Computed values

With r2SCAN, we obtain for AlN (aluminum nitride) in P6_3mc (wurtzite, [0001] tension at a fixed hydrostatic pressure of 4 GPa, other stress components relaxed, stress and strain relative to the hydrostatic state) a transverse strain perpendicular to the loading direction and to [2-1-10] at 1% tensile strain of -0.2 %, a transverse strain perpendicular to the loading direction and to [2-1-10] at 2.5% tensile strain of -0.5 %, a transverse strain perpendicular to the loading direction and to [2-1-10] at 5% tensile strain of -0.8 %, a transverse strain perpendicular to the loading direction and to [2-1-10] at 7.5% tensile strain of -1.1 %, a transverse strain perpendicular to the loading direction and to [2-1-10] at 10% tensile strain of -1.3 % and a transverse strain perpendicular to the loading direction and to [2-1-10] at 12.5% tensile strain of -1.5 %.
With PBEsol, we obtain for Fe (iron) in Im-3m (stretched along [100], otherwise unconstrained) a transverse strain perpendicular to the loading direction and to [010] at 1% tensile strain of -0.4 %, a transverse strain perpendicular to the loading direction and to [010] at 2.5% tensile strain of -0.9 %, a transverse strain perpendicular to the loading direction and to [010] at 5% tensile strain of -1.7 %, a transverse strain perpendicular to the loading direction and to [010] at 7.5% tensile strain of -2.5 %, a transverse strain perpendicular to the loading direction and to [010] at 10% tensile strain of -3.3 % and a transverse strain perpendicular to the loading direction and to [010] at 12.5% tensile strain of -4.1 %.
With r2SCAN, we obtain for Al in Fm-3m (in tension along [110], other stresses relaxed) a transverse strain perpendicular to the loading direction and to [001] at 1% tensile strain of -0.2 %, a transverse strain perpendicular to the loading direction and to [001] at 2.5% tensile strain of -0.5 %, a transverse strain perpendicular to the loading direction and to [001] at 5% tensile strain of -0.9 %, a transverse strain perpendicular to the loading direction and to [001] at 7.5% tensile strain of -1.3 %, a transverse strain perpendicular to the loading direction and to [001] at 10% tensile strain of -1.6 % and a transverse strain perpendicular to the loading direction and to [001] at 12.5% tensile strain of -1.8 %.
With r2SCAN, we obtain for Ir (iridium) in Fm-3m (stretched along [111] with all other stress components relaxed to a constant 8 GPa hydrostatic pressure, stress and strain in excess of their hydrostatic values) (remark: past the first instability in r2SCAN) a transverse strain perpendicular to the loading direction and to [1-10] at 10% tensile strain of -1.6 %, a transverse strain perpendicular to the loading direction and to [1-10] at 12.5% tensile strain of -1.9 %, a transverse strain perpendicular to the loading direction and to [1-10] at 15% tensile strain of -2.3 %, a transverse strain perpendicular to the loading direction and to [1-10] at 17.5% tensile strain of -2.6 %, a transverse strain perpendicular to the loading direction and to [1-10] at 20% tensile strain of -2.9 % and a transverse strain perpendicular to the loading direction and to [1-10] at 22.5% tensile strain of -3.2 %.
Calculations on Ru in P63/mmc (under a constant hydrostatic pressure of 4 GPa, in tension along [0001], other stresses relaxed, stress and strain counted from the hydrostatic state) with r2SCAN (remark: past the first instability in r2SCAN) yield a transverse strain perpendicular to the loading direction and to [2-1-10] at 10% tensile strain of -1.7 %, a transverse strain perpendicular to the loading direction and to [2-1-10] at 12.5% tensile strain of -2.0 %, a transverse strain perpendicular to the loading direction and to [2-1-10] at 15% tensile strain of -2.4 %, a transverse strain perpendicular to the loading direction and to [2-1-10] at 17.5% tensile strain of -2.9 %, a transverse strain perpendicular to the loading direction and to [2-1-10] at 20% tensile strain of -3.3 % and a transverse strain perpendicular to the loading direction and to [2-1-10] at 22.5% tensile strain of -3.7 %.
With r2SCAN, we obtain for an ordered alloy with Si substituting for 1 of 8 As atoms in GaAs (gallium arsenide) in F-43m (electrically neutral F-43m cell of Ga8As7Si, tensile test along [111], fully relaxed apart from the imposed strain) a transverse strain perpendicular to the loading direction and to [1-10] at 1% tensile strain of -0.2 %, a transverse strain perpendicular to the loading direction and to [1-10] at 2.5% tensile strain of -0.6 %, a transverse strain perpendicular to the loading direction and to [1-10] at 5% tensile strain of -1.0 %, a transverse strain perpendicular to the loading direction and to [1-10] at 7.5% tensile strain of -1.4 %, a transverse strain perpendicular to the loading direction and to [1-10] at 10% tensile strain of -1.6 % and a transverse strain perpendicular to the loading direction and to [1-10] at 12.5% tensile strain of -1.9 %.
With r2SCAN, we obtain for WSi2 (tungsten disilicide) in I4/mmm (C11b structure, [001] tension at a constant hydrostatic pressure of 4 GPa, other stress components relaxed, stress and strain relative to the hydrostatic state) a lateral strain in the [100] direction at 1% elongation of -0.2 %, a lateral strain in the [100] direction at 2.5% elongation of -0.4 %, a lateral strain in the [100] direction at 5% elongation of -0.9 % and a lateral strain in the [100] direction at 7.5% elongation of -1.3 %.
With r2SCAN, we obtain for Ta in Im-3m (under a constant hydrostatic pressure of 4 GPa, in tension along [111], other stresses relaxed, stress and strain counted from the hydrostatic state) (remark: the structure may change to another form before the highest stress; past the first instability in r2SCAN) a lateral strain in the [1-10] direction at 37.5% elongation of -8.9 %, a lateral strain in the [1-10] direction at 40% elongation of -9.4 % and a lateral strain in the [1-10] direction at 42.5% elongation of -10.1 %.